Formula & Symmetry & Theory & net magnetization [μB/atom] \\
\hline
Ba$_2$CaCuMn$_2$F$_{14}$ & C2/c, no. 15 & r²SCAN+U & 0.35 \\
FePO4 & P-1 & r²SCAN+U & 0.00 \\
MnPt$_9$Sn$_2$ & P4/mmm, no. 123 & DFT-r2SCAN & 0.43 \\
Ba$_3$Np$_2$O$_7$ & I4/mmm, no. 139 & r²SCAN+U & 0.00 \\
Ni3RhPt12 & P4/mmm & DFT-r2SCAN & 0.46 \\
K$_4$TlMn$_3$Br$_{12}$ & Im$\bar{3}$m, no. 229 & r²SCAN+U+rVV10 & 0.00 \\
Cs$_2$TcBr$_5$Cl & I4mm, no. 107 & r²SCAN+rVV10 & 0.00 \\
CuCdCl$_4$·4H$_2$O & P$\bar{1}$, no. 2 & r²SCAN+rVV10 & 0.00 \\
MnCo$_2$Zn & P4/mmm, no. 123 & DFT-r2SCAN & 0.00 \\
LaCu$_2$Sb$_2$O$_4$Se$_2$ & I4/mmm, no. 139 & r²SCAN+rVV10 & 0.00 \\
LaY$_2$Au$_2$ & P4/mbm, no. 127 & DFT-r2SCAN & 0.00 \\
Rb$_2$KCrOF$_5$ & Fmm2, no. 42 & r²SCAN+U & 0.20 \\
Eu$_2$(HPO$_3$)$_3$ & P$\bar{1}$, no. 2 & DFT-r2SCAN & 0.71 \\
Pd15Cu4Au & P4/mmm & DFT-r2SCAN & 0.00 \\
TaNiAl & Amm2, no. 38 & DFT-r2SCAN & 0.00 \\
Ba2ZnAmO6 & Fm-3m & DFT-r2SCAN & 0.00 \\